Within r2SCAN, TiMoGe [Pnma] is found to have a rigidity modulus of 97 GPa and an elastic modulus of 247 GPa. Within r²SCAN+rVV10, AgZnGaTe<sub>3</sub> [C222, No. 21] is found to have a rigidity modulus of 19 GPa and an elastic modulus of 51 GPa. Within r²SCAN+U, Gd<sub>2</sub>TiO<sub>5</sub> [Pnma, No. 62] is found to have a rigidity modulus of 67 GPa and an elastic modulus of 173 GPa. Ta<sub>4</sub>NiB [P4/nbm, No. 125] was studied in r2SCAN, where its rigidity modulus equals 126 GPa and its elastic modulus equals 322 GPa. Ge<sub>2</sub>Sb<sub>2</sub>Se<sub>5</sub> [P2<sub>1</sub>/m, No. 11] was studied in r²SCAN+rVV10, where its rigidity modulus equals 23 GPa and its elastic modulus equals 55 GPa. AgCd3GaS5 [P1] was studied in r²SCAN+rVV10, where its rigidity modulus equals 17 GPa and its elastic modulus equals 47 GPa. Sc3TiO6 [Ia-3] was studied in r2SCAN, where its rigidity modulus equals 80 GPa and its elastic modulus equals 211 GPa. Zr<sub>2</sub>CoP [P2<sub>1</sub>/m, No. 11] was studied in PBEsol, where its rigidity modulus equals 84 GPa and its elastic modulus equals 215 GPa. Cu<sub>3</sub>Ga<sub>2</sub>(SeO<sub>3</sub>)<sub>6</sub> [P2<sub>1</sub>/c, No. 14] was studied in r2SCAN, where its rigidity modulus equals 32 GPa and its elastic modulus equals 81 GPa. Ca12(SO)(O2)5F12 [P1] was studied in r2SCAN, where its rigidity modulus equals 39 GPa and its elastic modulus equals 102 GPa. TiW<sub>2</sub>Re [Immm, No. 71] was studied in PBEsol, where its rigidity modulus equals 134 GPa and its elastic modulus equals 346 GPa. Within r²SCAN+U, Li<sub>12</sub>MgFe<sub>3</sub>(HPO<sub>4</sub>)<sub>4</sub>(PO<sub>4</sub>)<sub>4</sub> [P-1, No. 2] is found to have a rigidity modulus of 46 GPa and an elastic modulus of 116 GPa. W3Re [Fm-3m] was studied in PBEsol, where its rigidity modulus equals 160 GPa and its elastic modulus equals 415 GPa. Within r2SCAN, Ti<sub>3</sub>CN<sub>2</sub> [Immm, No. 71] is found to have a rigidity modulus of 208 GPa and an elastic modulus of 502 GPa. Within r²SCAN+rVV10, ZrOTe [P4/nmm, No. 129] is found to have a rigidity modulus of 38 GPa and an elastic modulus of 92 GPa. Within r²SCAN+rVV10, BaSr4O5 [R-3m] is found to have a rigidity modulus of 55 GPa and an elastic modulus of 138 GPa. SrPdCd<sub>4</sub> [Pmma, No. 51] was studied in r2SCAN, where its rigidity modulus equals 20 GPa and its elastic modulus equals 52 GPa. Within r2SCAN, SnSiSe<sub>4</sub> [I-4, No. 82] is found to have a rigidity modulus of 12 GPa and an elastic modulus of 29 GPa. Within r²SCAN+rVV10, Ga2Se2S [Imm2] is found to have a rigidity modulus of 24 GPa and an elastic modulus of 60 GPa. Within r2SCAN, Mg2HfSn(SO4)6 [R3] is found to have a rigidity modulus of 31 GPa and an elastic modulus of 74 GPa. Sc<sub>4</sub>As<sub>2</sub>O [I4/mmm, No. 139] was studied in r²SCAN+rVV10, where its rigidity modulus equals 59 GPa and its elastic modulus equals 151 GPa. Within r²SCAN+rVV10, Tb<sub>2</sub>In<sub>3</sub>Pb<sub>3</sub> [Pmmm, No. 47] is found to have a rigidity modulus of 24 GPa and an elastic modulus of 64 GPa. YZr<sub>3</sub>N<sub>4</sub> [C2/m, No. 12] was studied in r2SCAN, where its rigidity modulus equals 158 GPa and its elastic modulus equals 388 GPa. Within r2SCAN, dicalcium stannate (Ca<sub>2</sub>SnO<sub>4</sub>) [Pbam, No. 55] is found to have a rigidity modulus of 71 GPa and an elastic modulus of 181 GPa.